First-principles data

In5AlN4Sb2 in P3m1 by DFT-HSE06 (remark: doubtful: it includes the strain energy of another functional's geometry) -> formation energy -0.05 eV per atom
GaSnBi2 in Fm-3m by LAK -> formation energy 0.39 eV per atom
LaTlInBiSe4 in P2/m by DFT-r2SCAN -> formation energy -1.03 eV per atom
ScInTe2 in P-3m1 by DFT-r2SCAN -> formation energy -0.98 eV per atom
Mn4NiC2As in P-6m2 by DFT-PBEsol -> formation energy -0.02 eV per atom
LiHg2AlSe4 in I-4 by r2SCAN+D3(BJ) -> formation energy -0.76 eV per atom
SrPdAgAsSb in P4/nmm by MACE-MPA-0 (machine-learned potential) -> formation energy -0.58 eV per atom
MgCuMo2O8 in P2 by DFT-r2SCAN -> formation energy -2.10 eV per atom
Cs4CrSiBr12 in R-3m by r2SCAN+rVV10 (remark: doubtful: it includes the strain energy of another functional's geometry) -> formation energy -1.60 eV per atom
La4PtSe3 in Cmmm by DFT-r2SCAN -> formation energy -2.01 eV per atom
CoPtAs in F-43m by rSCAN (remark: doubtful: it includes the strain energy of another functional's geometry) -> formation energy -0.05 eV per atom
Hf2SiGeO8 in I-4m2 by DFT-r2SCAN -> formation energy -3.20 eV per atom